DFT results

r2SCAN with HSE06 band edges run on film of Hf5Ge3 on silicon(111) finished: n-type Schottky barrier = 0.423 eV, p-type Schottky barrier = 0.696 eV
r2SCAN+rVV10 with HSE06 band edges run on molybdenum disulfide monolayer on a platinum(100) electrode (remark: this method failed a lab check: a barrier's change between two contacts, against spectra) finished: n-type Schottky barrier = 0.924 eV, p-type Schottky barrier = 1.15 eV
r2SCAN+rVV10 with HSE06 band edges run on α-Tl(0001)/cubic cadmium telluride (110) stack, lattice match 3 (remark: this method failed a lab check: a barrier's change between two metals on one substrate) finished: n-type Schottky barrier = 0.372 eV, p-type Schottky barrier = 0.920 eV
r2SCAN+rVV10 with HSE06 band edges run on α-Al(110)/hexagonal InGaO3(11-20) stack (remark: this method failed a lab check: a barrier's change between two metals on one substrate) finished: n-type Schottky barrier = -0.179 eV, p-type Schottky barrier = 3.48 eV
r2SCAN+rVV10 with HSE06 band edges run on Fm-3m TiN(100) on Cmce KO(010), fit 2 (remark: this method failed a lab check: a barrier's change between two metals on one substrate) finished: n-type Schottky barrier = 0.947 eV, p-type Schottky barrier = 3.29 eV
r2SCAN+rVV10 with HSE06 band edges run on C2/m CuAl(001) on P4/nmm ThOS(001) (remark: this method failed a lab check: a barrier's change between two metals on one substrate) finished: n-type Schottky barrier = -0.168 eV, p-type Schottky barrier = 2.02 eV
r2SCAN+rVV10 with HSE06 band edges run on cubic ScPt3(100)/cubic YAG(100) stack (remark: this method failed a lab check: a barrier's change between two metals on one substrate) finished: n-type Schottky barrier = 2.03 eV, p-type Schottky barrier = 4.22 eV
r2SCAN+rVV10 with HSE06 band edges run on body-centered cubic niobium(100)/tetragonal CdZnTe2(100) [zincblende (110)] stack, lattice match 3 (remark: this method failed a lab check: a barrier's change between two metals on one substrate) finished: n-type Schottky barrier = 0.381 eV, p-type Schottky barrier = 1.15 eV
r2SCAN+rVV10 with HSE06 band edges run on monoclinic molybdenum dioxide (10-1)/rhombohedral lithium cobalt oxide (0001) stack (remark: this method failed a lab check: a barrier's change between two metals on one substrate) finished: n-type Schottky barrier = 2.52 eV, p-type Schottky barrier = 1.73 eV
r2SCAN+rVV10 with HSE06 band edges run on hexagonal tungsten mononitride (10-12)/tetragonal CdZnTe2(001) [zincblende (100)] stack, lattice match 3 (remark: this method failed a lab check: a barrier's change between two metals on one substrate) finished: n-type Schottky barrier = 0.515 eV, p-type Schottky barrier = 1.01 eV
r2SCAN+rVV10 with HSE06 band edges run on cubic HfRu(100)/matlockite-type neodymium oxychloride (001) stack (remark: this method failed a lab check: a barrier's change between two metals on one substrate; 4f levels left out) finished: n-type Schottky barrier = 1.46 eV, p-type Schottky barrier = 4.48 eV
r2SCAN+rVV10 with HSE06 band edges run on Fm-3m Ir(100) on Pna21 MgGeN2(010) (remark: this method failed a lab check: a barrier's change between two metals on one substrate) finished: n-type Schottky barrier = 1.86 eV, p-type Schottky barrier = 2.30 eV
r2SCAN+rVV10 with HSE06 band edges run on tantalum nitride (11-20) [P-6m2]/orthorhombic Ca3VN3(010) stack (remark: this method failed a lab check: a barrier's change between two metals on one substrate) finished: n-type Schottky barrier = 0.394 eV, p-type Schottky barrier = 1.51 eV
r2SCAN+rVV10 with HSE06 band edges run on bismuth oxybromide monolayer on a niobium carbide (100) electrode (remark: this method failed a lab check: a barrier's change between two contacts, against spectra) finished: n-type Schottky barrier = -0.539 eV, p-type Schottky barrier = 3.65 eV
r2SCAN with HSE06 band edges run on film of IrGe on InGaAs2(110) (remark: this method failed a lab check: a barrier's change between two contacts on one III–V crystal; this method failed a lab check: a barrier's change between two nitrides or other such compounds on Si or Ge) finished: n-type Schottky barrier = -0.134 eV, p-type Schottky barrier = 0.653 eV
r2SCAN+rVV10 with HSE06 band edges run on palladium diselenide monolayer on an arsenic(0001) electrode (remark: this method failed a lab check: a barrier's change between two contacts, against spectra) finished: n-type Schottky barrier = 0.852 eV, p-type Schottky barrier = 1.39 eV
r2SCAN+rVV10 with HSE06 band edges run on bct indium(101)/monoclinic SrBi2O4(100) stack (remark: this method failed a lab check: a barrier's change between two metals on one substrate) finished: n-type Schottky barrier = 1.11 eV, p-type Schottky barrier = 2.43 eV
r2SCAN+rVV10 with HSE06 band edges run on gallium(010)/polar orthorhombic hafnia-structured zirconia(100) finished: n-type Schottky barrier = 1.16 eV
r2SCAN+rVV10 with HSE06 band edges run on hexagonal tungsten mononitride (10-12)/orthorhombic Gd3GaO6(110) stack (remark: this method failed a lab check: a barrier's change between two metals on one substrate; 4f levels left out) finished: n-type Schottky barrier = 2.01 eV, p-type Schottky barrier = 3.31 eV
r2SCAN+rVV10 with HSE06 band edges run on titanium disilicide (111) [Fddd]/tetragonal CdZnTe2(100) [zincblende (110)] stack (remark: this method failed a lab check: a barrier's change between two metals on one substrate) finished: n-type Schottky barrier = 0.838 eV, p-type Schottky barrier = 0.692 eV
r2SCAN+rVV10 with HSE06 band edges run on Fm-3m Ag(111) on R-3m RbLuO2(0001) (remark: this method failed a lab check: a barrier's change between two metals on one substrate) finished: n-type Schottky barrier = 4.43 eV, p-type Schottky barrier = 0.743 eV
r2SCAN+rVV10 with HSE06 band edges run on rhombohedral PtTe(0001)/zircon-type zirconium silicate (100) stack (remark: this method failed a lab check: a barrier's change between two metals on one substrate) finished: n-type Schottky barrier = 2.31 eV, p-type Schottky barrier = 4.18 eV
r2SCAN+rVV10 with HSE06 band edges run on Pmmn TaNi3(001) on P-3m1 Ge2Sb2Te5(0001) (remark: this method failed a lab check: a barrier's change between two metals on one substrate) finished: n-type Schottky barrier = 0.116 eV, p-type Schottky barrier = 0.217 eV
r2SCAN+rVV10 with HSE06 band edges run on perovskite Ti3AlN(110)/rhombohedral Ga7Te10(01-12) stack (remark: this method failed a lab check: a barrier's change between two metals on one substrate) finished: n-type Schottky barrier = 0.851 eV, p-type Schottky barrier = 0.637 eV